DFT results

HSE06 run on C16H6F10N2 [P-1, No. 2] finished: theoretical lowest direct bandgap = 3.57 eV, theoretical band gap with SOC = 3.46 eV
HSE06 run on CuSrLiF6 [P312, No. 149] finished: theoretical lowest direct bandgap = 4.46 eV
HSE06 run on TiCoKO4 [I-4, No. 82] finished: theoretical lowest direct bandgap = 2.86 eV
HSE06 run on P2Te2S9 [Cc, No. 9] finished: theoretical lowest direct bandgap = 2.13 eV, theoretical band gap with SOC = 1.96 eV, theoretical SOC-corrected minimum direct gap = 2.07 eV